DFT results

crystal  space group  system  functional  shortest W–O bond length, q = 0 [angstrom]  W displacement from the ideal lattice site, charge state 0 [angstrom]  shortest W–O bond length, q = -1 [angstrom]  W displacement from the ideal lattice site, charge state -1 [angstrom]
MgAl2O4 spinel  Fd-3m  W on Al's site  hybrid DFT (HSE06)  2.09  0.00  2.14  0.02